Calculated properties

| formula | system | method | remark | result |
|---|---|---|---|---|
| the aqueous cleavage of the Ga-As bond of Ga(OH)2(H2O)-AsH2 (a cluster model of GaAs) by OH⁻ | 2 further explicit waters, etchant at 1 mol/L, hydrolysis | LC-ωPBE-D3(BJ)/SMD//B3LYP-D4 | this method missed its lab check; the change with temperature is unreliable; the metal has fewer neighbors than in many solids, so may react far more easily than its film; the metal may hold too few waters; ωB97M-V's barriers on metals are below measured ones | base-10 logarithm of the per-bond Eyring rate in s⁻¹ at 80 °C and an etchant concentration of 1 mol L⁻¹ -0.7 |
| Si(111) terminated with one F per outermost Si atom | etch step (*Si)SiF3 + Cl(g) → *Si• + SiClF3(g) (Cl• breaking the last Si-Si back bond; once the site has reacted with 2 F2), cell area 1.15 nm² | r²SCAN+rVV10 | this method missed its lab check on barriers; an adsorbed atom starts beneath the surface; semilocal DFT tends to lower or remove radicals' barriers | energy barrier from the adsorbed state 0.12 eV |